First-principles data

| Formula | Symmetry | Method | Result |
|---|---|---|---|
| SrCaCo8Sn4 | I422 | PBEsol+SOC | net magnetic moment μ 0.75 μ_B/atom |
| NbPt4SSe9 | P3m1, #156 | r²SCAN+rVV10 | volume 21.7 Å³/atom |